PET-OMAD-S (machine-learned potential) run on C4HfNb2W (R3m) finished: bulk modulus = 280 GPa
mBJ run on LaSe2Tl (R-3m) finished: hole effective mass (harmonic mean over directions) = 0.426 m_0
PET-MAD-S 1.6 (machine-learned potential) run on As4HfPd4Zr2 (Pm), +2.25% strain along the [001] axis, no transverse cell relaxation finished: energy difference ΔE with respect to the unstrained lattice = 5.871 meV per atom, uniaxial stress σ (positive in tension) = 4.431 GPa
PET-OMAD-S (machine-learned potential) run on Ir2Te2Y7 (Imm2), (010) in-plane biaxial strain of +1.5%, no out-of-plane cell relaxation finished: energy difference ΔE with respect to the unstrained lattice = 5.454 meV per atom, half-trace of the in-plane stress tensor (compression negative) = 2.161 GPa
MACE-MPA-0 (machine-learned potential) run on In4SSe (Amm2), +1% isotropic strain within the (001) plane finished: V/N = 27.8 Å³ per atom
SevenNet-l3i5+D3(BJ) (machine-learned potential) run on Cs2TiI3Cl3 (Fmm2) finished: bulk modulus = 12 GPa
r²SCAN run on NbSe8Sn2Ti (C2/m) finished: V/N = 25.9 Å³ per atom
GGA-PBEsol run on CaPtO3 (Cmcm), +0.75% shear strain between [100] and [010] (remark: doubtful: the differences between the cells may be largely numerical noise or rounding) finished: electron effective mass = 1.03 m_0
MACE-MPA-0 (machine-learned potential) run on MnSbZr (P4/nmm) (remark: doubtful: it relaxed to a cell whose proportions differ from the given one's by over 8%) finished: V/N = 19.4 Å³ per atom
GGA-PBEsol run on Ca2O6SeZn (R-3) finished: Voigt–Reuss–Hill shear modulus = 44.01 GPa, modulus of elasticity (Hill average) = 120.0 GPa, ν_VRH = 0.363, longitudinal sound velocity vl (polycrystalline) = 6.492 km s⁻¹, transverse elastic wave velocity in the polycrystal = 3.008 km s⁻¹
r²SCAN run on Co5NiO8 (F-43m) finished: V/N = 10.0 Å³ per atom
r²SCAN run on Pb5MgSe3Te3 (P3m1), -4.5% biaxial strain in the (11-20) plane, other dimensions held (remark: doubtful: two programs disagree under PBEsol) finished: energy difference ΔE with respect to the unstrained lattice = 48.99 meV per atom
GGA-PBEsol run on In3Sc4Te (Cmmm) finished: V/N = 24.1 Å³ per atom
MACE-MPA-0 (machine-learned potential) run on V6GaN (R-3) finished: lowest q = 0 optical phonon frequency ν_opt (minus sign if imaginary) = 80.63 1/cm
PET-OMat-S (machine-learned potential) run on SSeZn2 (Cmc2_1) finished: relative energy vs. Pm ordering = 2.257 meV per atom
r²SCAN+rVV10 run on As4O7S (P-1), at p = 4.5 GPa finished: computed energy band gap = 2.91 eV
HSE run on F6MnRbV (P312), same cell size and shape as KMnVF6 finished: max. atomic spin moment ms = 4.637 μB
HSE run on Ge2IrRhSr (I-4m2), (110) in-plane biaxial strain of +1.5%, no out-of-plane cell relaxation finished: computed energy band gap = 0.00 eV
MACE-MPA-0 (machine-learned potential) run on Al5Co4Pt (P4/mmm) finished: V/N = 12.2 Å³ per atom
r²SCAN run on Cr6Ga6Mn (Immm) finished: unit-cell parameter a = 4.946 Å, lattice constant b = 8.557 Å, unit-cell edge length c = 8.571 Å, volumetric mass density = 7.189 g/cm³, ⟨dNN⟩ = 2.518 Å
SevenNet-0 (machine-learned potential) run on CaCoAuSi2 (I-4m2) finished: lowest q = 0 optical phonon frequency ν_opt (minus sign if imaginary) = 58.78 1/cm
PBEsol0 run on AsN2PPb4Zn2 (Pm) finished: computed energy band gap = 1.02 eV
SevenNet-0 (machine-learned potential) run on C4Cr4Sc (I4/m), at p = 4 GPa finished: V/N = 9.9 Å³ per atom
GGA-PBEsol run on Cr4Mo (R-3m) finished: E_form = 0.06 eV per atom